First-principles data

amorphous In-Ga-Zn-O (In:Ga:Zn = 1:4:1), In atom (bonded to 5 O; 3.42 Å from the defect) at an O vacancy holding one H (charge +1; as H on metal; the missing O was bonded to 1 In and 2 Ga; nearest metals Ga at 1.7 Å, Ga at 1.9 Å, In at 2.2 Å, Ga at 3.4 Å and In at 3.4 Å) / r2SCAN (remark: such values missed their lab check, which had only other elements; a learned potential made the glass) / ¹¹⁵In nuclear quadrupole coupling constant (C_Q) 256 MHz / ηQ 0.74
La₇Ni₃ [P6₃mc], r2SCAN structure / LAK / G/A (ballistic) across (0001) 0.273 ×10¹⁵ S/m² / G/A (ballistic) across (101̄0) 0.210 ×10¹⁵ S/m² / G/A (ballistic) across (112̄0) 0.211 ×10¹⁵ S/m² / G/A (ballistic) across (101̄1) 0.253 ×10¹⁵ S/m²
thermal ALD of TiSi2 on Si-terminated C49-TiSi2(021) (axes a < c < b) from TiI4, then SiH3Cl, doses: 10 Pa for 2 s then 100 Pa for 10 s, with 5 s purges / a mean-field microkinetic model on rev-vdW-DF2 (worse than guessing on published processes) (remark: this model missed its lab check; some by-products' volatility is assumed; no growth of TiSi2; that may be false, as this functional puts deposition too far uphill) / net Si loading per cycle at T = 200 °C 0.13 atoms/nm² / net Ti loading per cycle at T = 200 °C 0.065 atoms/nm²
amorphous InGaZnO₄ with 6.9 OH/nm², bis(ethylcyclopentadienyl)ruthenium adsorbed, 1.16 nm² cell, gas at 10 Pa / transition-state theory on ωB97M-V//r2SCAN+rVV10 (remark: not checked against measurements; crowded by its periodic images; one patch of a glass that a learned potential made; the slab has a lower form) / log10(θ) at adsorption-desorption equilibrium for the intact molecule, 250 °C, reactions ignored -2.0
cyclo[C(CHCH3)CHCHCHCH] adsorbed on Ru(0001) / optB88-vdW//rev-vdW-DF2 (remark: the same calculation in rev-vdW-DF2 missed its lab check) / adsorption energy E_ads (negative = bound) -3.57 eV / formation energy w.r.t. CH₄(g) + H₂(g) 4.65 eV
amorphous In-Ga-Zn-O (In:Ga:Zn = 1:1:4), O atom (bonded to 1 Ga and 3 Zn; 3.70 Å from the defect) at interstitial H (charge -1; as a hydroxyl; nearest metals Ga at 2.4 Å, Zn at 2.5 Å, Zn at 2.6 Å, Ga at 2.8 Å and Ga at 3.0 Å) / LAK on r2SCAN geometries (remark: such values missed their lab check; a learned potential made the glass; it may ionize in a larger cell; metals trap two of the electrons, and in HSE06 such forms are almost never as stable as charge +1) / C_Q(¹⁷O) -2.78 MHz
Al₃Ni₂ [P3̄m1], Al on Ni's site paired with one Ni vacancy / RPBE (remark: the same calculation in r2SCAN missed its lab check on diffusion in compounds; a lower path may exist) / migration barrier in the basal plane 2.02 eV / activation energy for diffusion in the basal plane (formation + migration), stoichiometric crystal at 300 °C 3.05 eV / Em (⊥ c) from the lowest metastable minimum on the path 1.86 eV / migration barrier along c 2.39 eV / activation enthalpy for diffusion parallel to c, ΔHf + ΔHm, at stoichiometry and 300 °C 3.43 eV
MoN* → Mo* + N* on Mo(111) / harmonic transition-state theory on r2SCAN+rVV10//rev-vdW-DF2 (remark: the same calculation in rev-vdW-DF2 missed its lab check on barriers) / base-10 logarithm of the forward reaction rate constant in s⁻¹ at 200 °C 3.8 / base-10 logarithm of the forward reaction rate constant in s⁻¹ at 300 °C 5.4 / base-10 logarithm of the forward reaction rate constant in s⁻¹ at 400 °C 6.5 / log10 of the site-normalized backward rate constant in s⁻¹ at unit coverages, 300 °C 3.1
aluminum adatom on a (110)-oriented, Al/Rh-terminated surface of CsCl-structure RhAl, ideal cut / r2SCAN (remark: not checked against measurements; uses lower magnetic states in which it wasn't relaxed) / Vineyard hopping prefactor ν, [001] direction 68 THz / magnitude of the imaginary mode frequency at the saddle point for the hop along [001] 2.1 THz
Si₃₂P₄O₇₄ supercell representing PSG with Si/P = 8, reaction Si-O + H2O → Si-OH + H-O of one molecule with one Si-O bond, at one 1.62 Å bond picked as typical, with the attacked Si bonded to 4 O, and the leaving O to 2 Si at an angle of 137° to the bond / r2SCAN+rVV10 (remark: the glass is a bond-switching model) / calculated Eg(Γ) before the molecule arrives 5.85 eV / calculated zone-center band gap of the supercell with the intact molecule next to the reaction site 5.30 eV / calculated Eg(Γ) at the transition state 5.84 eV / calculated zone-center band gap of the reacted supercell 5.71 eV
molecularly adsorbed H(acac) on Pt(111), Hacac: acetylacetone (enol) / rev-vdW-DF2 / change in zero-point energy upon adsorption 0.01 eV / sum of net atomic Bader charges over the adsorbate -0.01 e / ΔΦ upon adsorption (1 adsorbate per 1.29 nm²) -0.95 eV / ω_max of the adsorbate (harmonic) 3041 cm^-1
NiSi [Pnma], free-standing 3.06 nm thick (001) film, 44 atomic layers, both faces Si-terminated and cut 0.59 Å above the next Ni layer / r2SCAN / optimized spacing between layers 1 and 2, counted from the top surface 0.465 Å / optimized spacing between layers 2 and 3, counted from the top surface 0.631 Å / optimized spacing between layers 3 and 4, counted from the top surface 0.498 Å